Formula, Symmetry, System, Theory, QTAIM charge of a single N atom 3.0 Å away from the defect centre [e], "avg. Bader charge (2 Si sites, 3.2 Å from defect center) [e]", QTAIM charge of a single Si atom 3.8 Å away from the defect centre [e], QTAIM charge of a single Si atom 4.2 Å away from the defect centre [e], QTAIM charge of a single Si atom 4.4 Å away from the defect centre [e]
beta-Si3N4, P63/m, "B on Si's site next to P on Si's site, charge 0", r2SCAN, -2.23, 3.08, 3.08, 3.08, 3.08